Simulation summary

56SnO2–23MgO–16ZnO–5WO3 glass (mol%); r²SCAN with HSE06's shift (remark: a learned potential made the glass); computed Tauc bandgap Eg 3.112 eV; refractive index at a wavelength of 633 nm 1.988
33.3Al2O3–66.7SiO2 glass (mol%); r²SCAN (remark: a learned potential made the glass); formation energy -2.982 eV/atom
48.2HfO2–31.4SiO2–15.7ZrO2–4.7Y2O3 glass (mol%); r²SCAN (remark: a learned potential made the glass); total dielectric constant (electronic + ionic) 13.497
Hf0.73Al0.27O1.427N0.292 glass; r²SCAN+rVV10 (remark: a learned potential made the glass; this method failed its lab check; its conductivities tend to be low); vibrational thermal conductivity at 100 K in the Allen–Feldman model 0.384 W/mK; vibrational thermal conductivity at 150 K in the Allen–Feldman model 0.544 W/mK; vibrational thermal conductivity at 200 K in the Allen–Feldman model 0.672 W/mK; vibrational thermal conductivity at 250 K in the Allen–Feldman model 0.769 W/mK; vibrational thermal conductivity at 400 K in the Allen–Feldman model 0.933 W/mK; vibrational thermal conductivity at 500 K in the Allen–Feldman model 0.986 W/mK
Al40O60 glass, As on the Al site (AsAl); HSE06 (remark: this method missed its lab check; a learned potential made the glass); standard deviation of the site distribution of vertical levels for the +2 to +1 transition, referenced to the valence band top 0.33 eV; standard deviation of the site distribution of vertical levels for the +1 to +2 transition, referenced to the valence band top 0.59 eV; standard deviation of the site distribution of vertical levels for the +1 to 0 transition, referenced to the valence band top 0.51 eV; standard deviation of the site distribution of vertical levels for the -1 to 0 transition, referenced to the valence band top 0.66 eV
Al0.39Y0.26Si0.18Ba0.17O0.737N0.512 glass; r²SCAN+rVV10 (remark: a learned potential made the glass); density 4.240 g/cc; Young's modulus 101.968 GPa; cation coordination number (mean) 5.109; bond length (mean) 2.214 Å; formation energy -2.517 eV/atom
Ti33.33O66.67 glass, C on the O site (CO), avg. over sites; HSE06 (remark: this method failed its lab check; a learned potential made the glass); (0/2-) CTL above the VBM 3.49 eV; (0/2-) CTL below the CBM 0.75 eV; (2+/2-) CTL above the VBM 3.39 eV; (2+/2-) CTL below the CBM 0.85 eV
amorphous ZrSiO4, interstitial H; HSE06 (remark: this method missed its lab check; a learned potential made the glass); standard deviation of the site distribution of vertical levels for the -1 to 0 transition, referenced to the valence band top 0.32 eV
62Al2O3–31Y2O3–7La2O3 glass (mol%); r²SCAN+rVV10 (remark: a learned potential made the glass); specific heat capacity in the harmonic approximation at 100 K 0.205 kJ/(kg K); specific heat capacity in the harmonic approximation at 150 K 0.326 kJ/(kg K); specific heat capacity in the harmonic approximation at 200 K 0.426 kJ/(kg K); specific heat capacity in the harmonic approximation at 250 K 0.504 kJ/(kg K); specific heat capacity in the harmonic approximation at 300 K 0.564 kJ/(kg K); specific heat capacity in the harmonic approximation at 400 K 0.644 kJ/(kg K)
Sb37S63 glass; r²SCAN+rVV10 (remark: a learned potential made the glass); mean Born effective charge of sulfur -2.00 e; mean Born effective charge of antimony 3.36 e
56.2La2O3–43.8SrO glass (mol%); r²SCAN+rVV10 (remark: a learned potential made the glass); specific heat capacity in the harmonic approximation at 500 K 0.382 kJ/(kg K); specific heat capacity in the harmonic approximation at 600 K 0.388 kJ/(kg K)
58.8ZrO2–17.6Bi2O3–23.5PbO glass (mol%); r²SCAN+rVV10 (remark: a learned potential made the glass); specific heat capacity in the harmonic approximation at 500 K 0.345 kJ/(kg K); specific heat capacity in the harmonic approximation at 600 K 0.353 kJ/(kg K)